DFT results

ordered In0.5Al0.5P0.75Sb0.125As0.125 in Cm | optPBE-vdW (remark: doubtful: it includes the strain energy of another functional's geometry) | ΔE_mix vs. R3m In2Al2P3Sb and R3m In2Al2P3As: 2.491 meV per atom